At the rev-vdW-DF2 level, Sb6Te13 [R-3m] shows a density of 6.50 g/cm³, an energy above competing phases of 40 meV/atom and a states at Fermi level of 0.70 per eV per atom. At the anisotropic Eliashberg theory in r2SCAN level, Pd4Be7Si [P-3m1] (spin-orbit: if heavy) shows a superconducting temperature by anisotropic Eliashberg theory in r2SCAN, with any correction for spin-orbit coupling of 1.3 K. According to r²SCAN, HgTaO3 [I4122] has a lattice thermal conductivity along a at 300 K by the Boltzmann equation in r2SCAN of 2.54 W/(m K), a lattice thermal conductivity along b at 300 K by the Boltzmann equation in r2SCAN of 2.54 W/(m K), a lattice thermal conductivity along c at 300 K by the Boltzmann equation in r2SCAN of 2.11 W/(m K), a free path beyond which half of the heat is carried at 300 K by the Boltzmann equation in r2SCAN of 7.2 nm, a mean lattice thermal conductivity with one isotope of each element at 300 K by the Boltzmann equation in r2SCAN of 2.40 W/(m K) and a share of the heat-carrying phonons' scattering that is by four-phonon collisions at 300 K by the Boltzmann equation in r2SCAN of 9.7 %. At the r²SCAN level, Ca3YO4 [P-31m] shows a magnetic moment of 0.00 μB/atom. According to r²SCAN, TiTa4AlGe2 [I4/mcm] has a formation energy of -0.45 eV/atom. According to HISS, MgSnP2 [I-42d] has a computed band gap by HISS of 2.52 eV and a computed excess of the least direct gap over the band gap by HISS of 0.00 eV. At the r²SCAN level, ScAl18N17 [P3m1] shows a magnetic moment of 0.00 μB/atom. At the r2SCAN+U level, K7Ba5Cu7O12 [Cm] shows a volume of 19.6 Å³/atom.